Computed values

DFT (PBE) predicts that NaScPBr (space group R3m) has a bulk modulus of 35 GPa. DFT (PBEsol) gives Co3Ni4Sn4 (space group P3m1) a lattice constant a of 4.184 Å, a lattice constant c of 10.20 Å, a density of 9.518 g/cm³ and a mean distance to the nearest neighbour of 2.476 Å.